Relaxed structures from a DFT study of P at the coincidence interface of Cu(111) with Ta-terminated rock-salt TaN(111)

They can include metastable forms and reference structures, such as a clean host or a free molecule. Learned potentials proposed many of the starting structures, and made any amorphous part.

A slab (Cu91N27PTa36), relaxed in r2SCAN with the first 31 atoms held:
155
Lattice="8.849 2.1896 0 -6.3207 6.5687 0 0 0 35.55" pbc="T T F"
N 3.069 7.155 13.028
N 7.215 2.768 13.059
N 2.068 4.055 13.083
N 5.17 4.877 13.058
N -0.067 6.263 13.091
N 1.239 1.227 13.166
N 4.241 1.917 13.184
N -0.879 3.367 13.219
N -2.952 5.534 13.167
Ta 1.726 5.855 14.301
Ta -3.363 7.284 14.332
Ta 0.859 2.966 14.448
Ta 3.802 3.659 14.387
Ta -1.238 5.134 14.439
Ta 4.595 6.515 14.43
Ta -0.328 8.025 14.405
Ta 2.549 8.716 14.428
Ta 6.714 4.328 14.551
Cu 2.815 2.217 16.544
Cu 1.881 4.418 16.527
Cu 0.386 6.465 16.525
Cu 2.893 6.743 16.546
Cu 5.226 2.514 16.648
Cu 4.375 4.782 16.629
Cu -4.516 6.466 16.57
Cu -1.986 6.762 16.557
Cu 0.352 1.827 16.685
Cu 7.64 2.165 16.657
Cu -0.539 4.129 16.67
Cu -2.955 4.54 16.66
Cu -2.065 2.259 17.023
P 3.349 7.42 4.703
Ta 0.114 0.161 6.45
Ta -1.932 2.341 6.515
Ta -4.033 4.463 6.453
Ta 3.14 0.895 6.58
Ta 1.012 3.039 6.598
Ta -1.12 5.254 6.598
Ta 5.989 1.564 6.66
Ta 3.919 3.721 6.665
Ta 1.799 5.929 6.72
N -0.302 1.859 7.846
N 5.685 3.34 7.783
N -2.352 3.989 7.847
N 3.665 5.565 7.805
N -4.502 6.193 7.762
N 1.504 7.805 7.787
N 0.4 4.587 7.948
N 2.6 2.442 7.981
N -1.651 6.865 7.981
Ta 2.273 4.318 8.974
Ta 0.212 6.47 8.982
Ta 1.239 1.17 9.22
Ta 4.443 2.146 9.236
Ta 7.287 2.826 9.216
Ta 5.245 4.957 9.216
Ta -2.976 5.561 9.225
Ta 3.115 7.202 9.203
Ta -0.859 3.375 9.305
N 3.092 0.854 10.239
N 1.047 3.053 10.301
N -1.101 5.286 10.302
N 3.757 3.802 10.47
N 1.747 5.879 10.495
N -0.261 7.964 10.485
N 6.73 4.338 10.74
N 4.626 6.527 10.673
N 2.506 8.731 10.685
Ta 2.553 2.371 11.746
Ta -4.459 6.227 11.735
Ta -1.737 6.808 11.748
Ta -0.272 1.85 11.768
Ta 5.395 3.072 11.753
Ta -2.357 4.008 11.764
Ta 0.364 4.545 11.756
Ta 3.373 5.318 11.928
Ta 1.242 7.527 11.94
Cu 1.716 5.87 18.647
Cu 1.739 1.465 18.728
Cu 4.213 1.502 18.72
Cu 3.03 3.701 18.651
Cu -0.815 5.83 18.662
Cu -3.316 5.908 18.729
Cu 4.267 5.97 18.726
Cu 0.357 8.028 18.738
Cu 2.939 8.095 18.666
Cu 0.533 3.615 18.751
Cu -0.811 1.447 18.879
Cu -2.035 3.724 18.882
Cu 5.469 3.705 18.862
Cu 2.979 5.139 20.748
Cu 0.475 0.749 20.833
Cu 2.982 0.761 20.818
Cu 1.739 2.942 20.802
Cu 4.225 2.938 20.826
Cu 0.453 5.139 20.76
Cu -4.609 5.157 20.791
Cu -2.076 5.166 20.84
Cu -0.828 7.314 20.797
Cu 1.715 7.325 20.755
Cu 6.761 2.93 20.857
Cu -0.792 2.95 20.861
Cu 5.497 5.156 20.855
Cu 1.711 4.404 22.846
Cu 0.451 6.592 22.846
Cu 2.976 6.586 22.84
Cu -2.079 2.21 22.899
Cu 0.457 2.208 22.889
Cu 2.973 2.208 22.89
Cu 5.498 2.206 22.886
Cu 8.041 2.201 22.875
Cu -3.346 4.408 22.887
Cu -0.811 4.41 22.882
Cu 4.23 4.4 22.875
Cu -4.602 6.585 22.887
Cu -2.079 6.598 22.893
Cu -0.817 1.475 24.946
Cu -2.081 3.673 24.946
Cu 0.447 3.671 24.935
Cu 2.968 3.672 24.936
Cu 5.497 3.671 24.945
Cu -0.814 5.864 24.937
Cu 1.71 5.859 24.918
Cu 4.236 5.86 24.933
Cu 0.446 8.047 24.933
Cu 2.976 8.041 24.935
Cu 1.71 1.477 24.951
Cu 4.236 1.483 24.954
Cu -3.344 5.86 24.952
Cu 0.443 0.737 27
Cu 2.971 0.741 27.008
Cu -0.82 2.93 26.996
Cu 1.705 2.931 26.998
Cu 4.23 2.934 27.001
Cu 6.761 2.931 26.996
Cu -4.614 5.119 26.999
Cu -2.082 5.123 27.001
Cu 0.445 5.122 26.99
Cu 2.968 5.122 26.99
Cu 5.497 5.123 26.997
Cu -0.82 7.312 26.999
Cu 1.706 7.309 26.99
Cu -2.087 2.199 29.037
Cu 0.441 2.197 29.039
Cu 2.969 2.198 29.044
Cu 5.498 2.2 29.039
Cu 8.026 2.197 29.037
Cu -3.349 4.388 29.04
Cu -0.82 4.388 29.038
Cu 1.706 4.388 29.036
Cu 4.233 4.389 29.039
Cu -4.615 6.576 29.044
Cu -2.084 6.578 29.044
Cu 0.443 6.577 29.036
Cu 2.97 6.576 29.036

A slab (Cu91N27Ta36), relaxed in r2SCAN with the first 31 atoms held:
154
Lattice="8.849 2.1896 0 -6.3207 6.5687 0 0 0 35.55" pbc="T T F"
N 3.069 7.155 13.028
N 7.215 2.768 13.059
N 2.068 4.055 13.083
N 5.17 4.877 13.058
N -0.067 6.263 13.091
N 1.239 1.227 13.166
N 4.241 1.917 13.184
N -0.879 3.367 13.219
N -2.952 5.534 13.167
Ta 1.726 5.855 14.301
Ta -3.363 7.284 14.332
Ta 0.859 2.966 14.448
Ta 3.802 3.659 14.387
Ta -1.238 5.134 14.439
Ta 4.595 6.515 14.43
Ta -0.328 8.025 14.405
Ta 2.549 8.716 14.428
Ta 6.714 4.328 14.551
Cu 2.815 2.217 16.544
Cu 1.881 4.418 16.527
Cu 0.386 6.465 16.525
Cu 2.893 6.743 16.546
Cu 5.226 2.514 16.648
Cu 4.375 4.782 16.629
Cu -4.516 6.466 16.57
Cu -1.986 6.762 16.557
Cu 0.352 1.827 16.685
Cu 7.64 2.165 16.657
Cu -0.539 4.129 16.67
Cu -2.955 4.54 16.66
Cu -2.065 2.259 17.023
Ta -1.863 2.403 6.439
Ta 0.241 0.196 6.47
Ta -3.987 4.584 6.472
Ta 3.16 0.908 6.612
Ta 1.046 3.088 6.612
Ta -1.063 5.28 6.609
Ta 6.085 1.611 6.684
Ta 3.972 3.809 6.688
Ta 1.885 6.008 6.748
N 5.777 3.429 7.718
N -0.276 1.837 7.833
N -2.366 4.014 7.833
N 3.713 5.6 7.805
N -4.471 6.218 7.832
N 1.544 7.851 7.793
N 2.578 2.45 7.989
N 0.421 4.601 7.995
N -1.642 6.834 7.988
Ta 2.309 4.33 9.003
Ta 0.229 6.495 9.009
Ta 4.461 2.154 9.076
Ta 7.273 2.819 9.203
Ta 5.236 4.945 9.202
Ta 3.085 7.168 9.197
Ta 1.264 1.196 9.255
Ta -0.852 3.378 9.28
Ta -2.947 5.579 9.258
N 3.141 0.897 10.246
N 1.048 3.071 10.314
N -1.081 5.285 10.315
N 3.804 3.732 10.48
N 1.746 5.872 10.519
N -0.326 8.007 10.485
N 6.729 4.337 10.726
N 4.624 6.52 10.664
N 2.5 8.729 10.672
Ta -4.463 6.223 11.722
Ta -0.268 1.847 11.763
Ta 2.548 2.358 11.762
Ta 5.424 3.088 11.819
Ta -2.357 4.01 11.757
Ta 0.367 4.546 11.77
Ta -1.745 6.804 11.764
Ta 3.383 5.315 11.918
Ta 1.235 7.535 11.918
Cu 1.717 5.874 18.648
Cu 1.74 1.468 18.728
Cu 4.214 1.506 18.72
Cu 3.03 3.705 18.652
Cu -0.814 5.833 18.662
Cu -3.315 5.911 18.729
Cu 4.267 5.974 18.726
Cu 0.358 8.033 18.739
Cu 2.94 8.099 18.666
Cu 0.534 3.619 18.752
Cu -0.81 1.451 18.88
Cu -2.035 3.727 18.882
Cu 5.469 3.709 18.862
Cu 2.981 5.145 20.749
Cu 0.477 0.755 20.834
Cu 2.984 0.766 20.818
Cu 1.741 2.948 20.802
Cu 4.226 2.944 20.827
Cu 0.455 5.145 20.76
Cu -4.607 5.163 20.791
Cu -2.075 5.172 20.84
Cu -0.827 7.32 20.797
Cu 1.716 7.332 20.755
Cu 6.763 2.937 20.858
Cu -0.79 2.957 20.862
Cu 5.499 5.161 20.854
Cu 1.713 4.411 22.846
Cu 0.454 6.599 22.847
Cu 2.979 6.593 22.84
Cu -2.077 2.218 22.899
Cu 0.459 2.215 22.89
Cu 2.975 2.215 22.89
Cu 5.5 2.214 22.887
Cu 8.043 2.209 22.876
Cu -3.343 4.415 22.887
Cu -0.809 4.418 22.882
Cu 4.233 4.407 22.875
Cu -4.6 6.593 22.888
Cu -2.077 6.606 22.893
Cu -0.815 1.484 24.946
Cu -2.078 3.682 24.947
Cu 0.45 3.68 24.935
Cu 2.97 3.681 24.936
Cu 5.5 3.68 24.945
Cu -0.811 5.873 24.938
Cu 1.712 5.869 24.918
Cu 4.238 5.869 24.933
Cu 0.448 8.057 24.934
Cu 2.978 8.051 24.935
Cu 1.713 1.486 24.952
Cu 4.239 1.492 24.954
Cu -3.341 5.869 24.953
Cu 0.446 0.747 27
Cu 2.974 0.752 27.008
Cu -0.817 2.941 26.996
Cu 1.708 2.942 26.998
Cu 4.233 2.944 27.001
Cu 6.764 2.942 26.997
Cu -4.611 5.13 26.999
Cu -2.079 5.133 27.002
Cu 0.448 5.132 26.991
Cu 2.971 5.133 26.99
Cu 5.501 5.134 26.997
Cu -0.817 7.322 27
Cu 1.709 7.319 26.991
Cu -2.083 2.21 29.037
Cu 0.445 2.208 29.04
Cu 2.972 2.21 29.044
Cu 5.501 2.211 29.039
Cu 8.029 2.208 29.037
Cu -3.346 4.4 29.04
Cu -0.817 4.399 29.038
Cu 1.709 4.399 29.036
Cu 4.237 4.401 29.039
Cu -4.611 6.587 29.044
Cu -2.081 6.589 29.044
Cu 0.447 6.588 29.036
Cu 2.973 6.588 29.036
